Calculated properties

Calculations on a bilayer of WSiGeN4 (N-Ge-N-W-N-Si-N from the bottom) on WSi2N4 sliding from AbBcBbA BcCaCcB to AbBcBbA CaAbAaC stacking (sites lettered from the bottom, anions in capitals, strained to a common lattice) with rev-vdW-DF2 (remark: not checked against measurements; this method probably binds layers somewhat too strongly) yield an interlayer binding energy (in AbBcBbA BcCaCcB stacking) of 22.69 meV/Å², a sliding barrier (out of AbBcBbA BcCaCcB stacking) of 14.38 meV per unit cell, a sliding barrier per area (out of AbBcBbA BcCaCcB stacking) of 1.930 meV/Å² and a sliding barrier (out of AbBcBbA CaAbAaC stacking) of 9.58 meV per unit cell.